Computed values

r²SCAN with HSE06 band edges gives a Ti_{i} center in TiSn2O4 (titanium tin oxide) in P42/mbc, tetragonal a unpaired electrons (charge +4) of 0.00 and a unpaired electrons (charge +3) of 1.
r²SCAN with HSE06 band edges predicts that a Li_{Mg} center in alpha-MgSO4 (remark: further charges may be stable) has a unpaired electrons (charge 0) of 1 and a unpaired electrons (charge -1) of 0.00.
r²SCAN with HSE06 band edges gives a C_{N} center in wurtzite-derived Mg2SbN3 in Cmc21, orthorhombic (at (0, 0.35, 0.88), Wyckoff 4a) (remark: further charges may be stable) a unpaired electrons (charge 0) of 1 and a unpaired electrons (charge -1) of 0.00.
r²SCAN with HSE06 band edges gives a Mo_{Al} center in 2H-AlN a unpaired electrons (charge +3) of 0.00, a unpaired electrons (charge +2) of 1, a unpaired electrons (charge +1) of 2, a unpaired electrons (charge 0) of 1 and a unpaired electrons (charge -1) of 4.
r²SCAN with HSE06 band edges gives a C_{As} center in Ca4AsPO in I4mm, tetragonal a unpaired electrons (charge +1) of 2, a unpaired electrons (charge 0) of 1 and a unpaired electrons (charge -1) of 0.00.
r²SCAN with HSE06 band edges predicts that a V_{O} center in Na3OCl in Pm-3m, cubic (remark: further charges may be stable) has a unpaired electrons (charge +2) of 0.00, a unpaired electrons (charge +1) of 1 and a unpaired electrons (charge 0) of 0.00.
r²SCAN+rVV10 with HSE06 band edges gives a Ge_{Sb} center in Ca5Al2Sb6 (calcium aluminum antimonide) in Pbam, orthorhombic (4h position, fractional coordinates 0.02, 0.4, 0.5) (remark: further charges may be stable) a unpaired electrons (charge 0) of 1 and a unpaired electrons (charge -1) of 0.00.
r²SCAN with HSE06 band edges predicts that C on O's site in Ge(SO3)2 in P21/c (site 4e at 0.28 0.17 0.97) has a unpaired electrons (charge +4) of 0.00, a unpaired electrons (charge +1) of 1, a unpaired electrons (charge 0) of 0.00, a unpaired electrons (charge -1) of 1 and a unpaired electrons (charge -2) of 0.00.
r²SCAN+rVV10 with HSE06 band edges gives Sb on Te's site in ScSiTe3 in P-31m a unpaired electrons (charge 0) of 1 and a unpaired electrons (charge -1) of 0.00.
r²SCAN+rVV10 with HSE06 band edges gives a Ni_{Sn} center in SnF4 (tin fluoride) in I4/mmm, tetragonal a unpaired electrons (charge -2) of 2.
r²SCAN+rVV10 with HSE06 band edges predicts that a Ba_{i} center in Ba2OTe in P4/nmm, tetragonal has a unpaired electrons (charge +2) of 0.00, a unpaired electrons (charge +1) of 1 and a unpaired electrons (charge 0) of 2.
r²SCAN+rVV10 with HSE06 band edges predicts that a V_{C} center in C18H12Lu2O14 in P-1, triclinic (2i Wyckoff site with reduced coordinates (0.13, 0.45, 0.08)) (remark: further charges may be stable) has a unpaired electrons (charge +1) of 1, a unpaired electrons (charge 0) of 0.00 and a unpaired electrons (charge -1) of 1.
r²SCAN+rVV10 with HSE06 band edges predicts that Au vacancy in AuAlTe2 in P42/m has a unpaired electrons (charge +1) of 0.00, a unpaired electrons (charge 0) of 1 and a unpaired electrons (charge -1) of 0.00.
r²SCAN with HSE06 band edges gives O vacancy in LuTaO4 in I41/a (remark: further charges may be stable) a unpaired electrons (charge +2) of 0.00, a unpaired electrons (charge +1) of 1 and a unpaired electrons (charge 0) of 0.00.
r²SCAN with HSE06 band edges gives a V_{O} center in HfTiO4 (hafnium titanium oxide) in I41/a, tetragonal (remark: further charges may be stable) a unpaired electrons (charge +2) of 0.00, a unpaired electrons (charge +1) of 1 and a unpaired electrons (charge 0) of 0.00.
r²SCAN with HSE06 band edges predicts that a Cu_{Hf} center in HfZrO4 (hafnium zirconium oxide) in Cmmm, orthorhombic has a unpaired electrons (charge 0) of 1, a unpaired electrons (charge -1) of 2, a unpaired electrons (charge -2) of 1 and a unpaired electrons (charge -3) of 0.00.
r²SCAN with HSE06 band edges predicts that an O_{i} center in columbite-type V2ZnO6 (remark: further charges may be stable) has a unpaired electrons (charge +4) of 0.00, a unpaired electrons (charge +2) of 0.00, a unpaired electrons (charge +1) of 1 and a unpaired electrons (charge 0) of 0.00.
r²SCAN with HSE06 band edges gives Ti on Nb's site in BaNbSbO6 in P-31c a unpaired electrons (charge +1) of 0.00, a unpaired electrons (charge 0) of 1 and a unpaired electrons (charge -1) of 0.00.
r²SCAN with HSE06 band edges gives a C_{P} center in Ag2P3 (silver phosphide) in C2/m, monoclinic (4i Wyckoff site with reduced coordinates (0.32, 0, 0.03)) a unpaired electrons (charge 0) of 1 and a unpaired electrons (charge -1) of 0.00.
r²SCAN with HSE06 band edges predicts that a Ti_{i} center in baddeleyite TiO2 (remark: further charges may be stable) has a unpaired electrons (charge +4) of 0.00, a unpaired electrons (charge +3) of 1, a unpaired electrons (charge +1) of 1 and a unpaired electrons (charge 0) of 0.00.
r²SCAN with HSE06 band edges predicts that a C_{P} center in MgSiP2 in Pna21, orthorhombic (at (0.05, 0.61, 0.36), Wyckoff 4a) (remark: further charges may be stable) has a unpaired electrons (charge 0) of 1 and a unpaired electrons (charge -1) of 0.00.
r²SCAN with HSE06 band edges gives a V_{Sc} center in ScNbO4 (scandium niobium oxide) in Pnc2, orthorhombic a unpaired electrons (charge +2) of 1, a unpaired electrons (charge 0) of 1, a unpaired electrons (charge -1) of 0.00 and a unpaired electrons (charge -3) of 0.00.
r²SCAN with HSE06 band edges gives Mg vacancy in MgZnSeS in P3m1 a unpaired electrons (charge -1) of 1 and a unpaired electrons (charge -2) of 0.00.
r²SCAN with HSE06 band edges predicts that an O_{As} center in Ba3BO3As in P63/mmc, hexagonal has a unpaired electrons (charge +1) of 0.00, a unpaired electrons (charge 0) of 1 and a unpaired electrons (charge -1) of 0.00.